Calculated properties

Na2LiMoO3F3 (R3) was studied in DFT-HSE06 (remark: doubtful: the cell and its end members may not have kept one structure), where its ΔH_mix relative to Na₃MoO₃F₃ (R3) and Li₃MoO₃F₃ (R3) equals 6.908 meV/atom.